Zn4SeS3 in P-43m, Mn-on-Zn substitution, chemically ordered alloy; DD-RSH-CAM (remark: this method missed its lab check); sole stable charge state: 0.00 e
bixbyite In2O3 in Ia-3, Tc on In's site, charge +3, spin 1/2, on the In site with 6 O at a mean 2.19 Å, about C2 symmetry, nucleus: O with 1 Tc at 1.85 Å and 3 In at 2.34 to 2.42 Å, 1.85 Å from the atom with the most spin, mean of 2 alike; PBEsol on HSE06 geometries; ¹⁷O Fermi contact term: -3.25 MHz; axial component of the ¹⁷O hyperfine tensor, (A∥ − A_iso)/2: -14.1 MHz; ¹⁷O NQCC: 2.98 MHz; atomic spin population (Voronoi partitioning): 0.091 electrons